DFT results

crystal & space group & case & method & remark & result \\
\hline
Σ5 (210)[001] symmetric tilt CSL boundary in L1₂ Al$_3$Sc with Al substituted by W & - & one Al atom replaced by solute per 1.12 nm² of GB, 3.9 Å from the boundary plane & DFT (r2SCAN) & not checked against measurements & ΔE$_{seg}$ from a substitutional site in bulk Al$_3$Sc (negative = attractive) -0.37 eV \\
diamond-cubic germanium & - & substitutional vanadium impurity, q = -1, S = 2/2, without phonon–carrier scattering, n$_{def}$ = 1×10²⁰ cm⁻³ & PBEsol (partly with r²SCAN force constants) + T-matrix and Boltzmann transport & the same calculation in r2SCAN missed its lab check on dopants that give free carriers; leaves out scattering by the defect's spin or reorientation; from a small supercell, whose images affect the defect strongly; the host's gap nearly or wholly closes in this functional & phonon thermal conductivity degradation (T = 300 K) 40 %; additional thermal resistivity at 300 K 13 m K/kW \\
the gas-phase dissociation ZnCl2(NCMe) → ZnCl(NCMe) + Cl & - & NCMe: acetonitrile & PBE0-D3(BJ)//ωB97X-D3(BJ) & not checked against measurements & bond dissociation energy (BDE) at 0 K 4.52 eV \\
HfZrO4 & Pc & Cu on Hf's site, polar orthorhombic phase, Hf and Zr in alternate (001) planes, charge +2, spin 3/2, about C1 symmetry, nucleus: Zr with 7 O at 2.02 to 2.27 Å, 4.8 Å from the atom with the most spin & hybrid DFT (HSE06) & not checked against measurements; a lower, rearranged state exists & C$_Q$(⁹¹Zr) -36.6 MHz; η 0.79 \\
Mo(110)-(2×1) with 0.5 ML of O in threefold hollow sites & - & intact adsorbed AlCl3, adsorption density 0.89 nm⁻² & r²SCAN on r²SCAN+rVV10 geometries & at best metastable, as a reacted form is lower & work function after adsorption 5.33 eV \\
wurtzite ZnO with Si on 2.08% of the cation sites and compensating vacancies on 2.08% of the cation sites & - & stress-free, one quasi-random Zn46SiO48 cell, single domain & r²SCAN+rVV10 & this method missed its lab check & d33 piezoelectric coefficient 13.0 pm/V; d31 piezoelectric coefficient -6.5 pm/V; d15 piezoelectric coefficient -14.7 pm/V; clamped-film piezoelectric coefficient d33,f along c 6.24 pm/V \\
reaction Ru(dmpd)2* + H* → Ru(dmpd)* + Hdmpd* on Ru(0001) precovered with 10.1 H per nm² & - & 1.59 nm² cell, Hdmpd: 2,4-dimethyl-1,3-pentadiene, dmpd: 2,4-dimethylpentadienyl & harmonic transition-state theory on r²SCAN+rVV10//rev-vdW-DF2 & the same calculation in rev-vdW-DF2 missed its lab check on clean surfaces' barriers; the search may have missed a lower arrangement of the layer; the path may rise further; the barrier may be too low, as DFT didn't follow the whole path; a lower path may have been missed; only an estimate, as no saddle converged; may be too fast, as any rise to the separated fragments isn't counted & log10 of the forward reaction rate per site in s⁻¹ at unit coverages and 200 °C -1.4; log10 of the forward reaction rate per site in s⁻¹ at unit coverages and 300 °C 1.3; log10 of the forward reaction rate per site in s⁻¹ at unit coverages and 400 °C 3.2 \\
reaction NO* → N* + O* on Sc/Si-terminated ScSi(010) (axes c < a < b) & - & - & harmonic transition-state theory on rev-vdW-DF2 & this method missed its lab check on barriers; the program warned about an electronic state & log10 of the reverse rate coefficient in s⁻¹ per surface site at 300 °C, for unit coverages of the reacting species -7.1 \\
a-SiO$_2$ with a surface OH coverage of 4.1 per nm² & - & reaction O-[C4H12NSi]* + HfCp(OMe)3 → O-Hf(C5H5)(OMe)2* + [C4H12NSi]OMe (HfCp(OMe)3 = (cyclopentadienyl)trimethoxohafnium) at a full inhibitor layer of bis(dimethylamino)dimethylsilane (bound by SiMe2(NMe2)2 + H* → SiC4H12N* + C2H7N; 2.1 per nm²), less one molecule per cell,, cell footprint 1.45 nm², gas pressure set to 10 Pa & transition-state theory on HSE06-D3(BJ)//r²SCAN+rVV10 & not checked against measurements; from a constrained structure, not a true saddle; one patch of a glass that a learned potential made; the reference layer relaxed to a lower form; the slab has a lower form; with estimated vibrations & log10 of the surface reaction rate constant relative to the adsorbed state, k in s⁻¹, T = 250 °C -7.5 \\
gaseous Mo(EtCp)⁻ & - & septet, anion of: (ethylcyclopentadienyl)molybdenum & PBE0-D3(BJ)//ωB97X-D3(BJ) & - & electronic energy of the triplet relative to the septet 0.67 eV \\
gas-phase reaction Rh(thd)(CO)2 + NH3 → Rh(NH2)(CO)2 + Hthd & - & thd: 2,2,6,6-tetramethyl-3,5-heptanedionato & r²SCAN-D4//PBE0-D3(BJ) & not checked against measurements & reaction enthalpy change, ΔH$_{rxn}$ (298 K) 148.5 kJ/mol \\
additional NH on Rh(111) already covered with 6.0 NH/nm² & - & simulation cell of 1.01 nm² in the surface plane & rev-vdW-DF2 & - & Bader charge on the adsorbate (net) -0.52 e; adsorption-induced work function change -0.27 eV; highest-frequency harmonic mode of the adsorbate 3350 cm⁻¹ \\
B-doped 3C-SiC (F-43m) with 3.12% of the Si sites substituted (1.5×10²¹ cm⁻³) & - & neutral dopants on a regular lattice, r2SCAN cell of the dopant-free crystal, SOC off & LAK on r²SCAN geometries & not checked against measurements & calculated bandgap of the undoped material 2.134 eV \\
threefold-coordinated Ga atom with one dangling bond and three N neighbours, near the interface between Al$_2$O$_3$ and Al$_{0.25}$Ga$_{0.75}$N(0001) & - & 0.9 Å into the Al0.25Ga0.75N from interface 1, the Ga face, (0001), of Al0.25Ga0.75N against Al2O3, total charge 0, reaction: Ga-H + HF → Ga-F + H2 & r²SCAN + harmonic transition-state theory & one path at one site in one model; an end point may not be fully relaxed; the products have a lower arrangement; only H's modes are counted, with one too many at the saddle; no tunnelling; not checked against measurements & factor by which the reverse reaction is faster with hydrogen than with deuterium at 125 °C 1.2; factor by which the reverse reaction is faster with hydrogen than with deuterium at 400 °C 1.2 \\
monoclinic HfO$_2$ of space group P21/c doped with Gd (6.25% of cation sites) and Si (3.12% of cation sites), compensated by vacancies on 1.56% of O sites & - & fully relaxed, single Hf$_{29}$Gd$_2$SiO$_{63}$ SQS & r²SCAN+rVV10 & - & CN_eff(Gd) 6.6; average length of bonds to Gd 2.275 Å; CN_eff(Hf) 6.5; average length of bonds to Hf 2.119 Å; CN_eff(Si) 4.0; average length of bonds to Si 1.677 Å \\
amorphous mixed oxide of indium, gallium and zinc in the atomic proportions 4:2:3 & - & O atom (bonded to 1 In and 2 Zn; to 2 In and 2 Zn without the defect; 3.50 Å from the defect) at an O vacancy (charge 0; the missing O was bonded to 1 In, 1 Ga and 1 Zn; nearest metals In at 1.4 Å, Zn at 1.9 Å, Zn at 2.7 Å, Ga at 3.1 Å and In at 3.4 Å) & DFT (r2SCAN) & not checked against measurements; a learned potential made the glass; with the core hole its sign may differ & O 1s binding energy shift in the initial-state approximation, relative to the O mean in the pristine film -0.29 eV; initial-state chemical shift of the O 1s XPS binding energy from the same atom's defect-free value -0.34 eV \\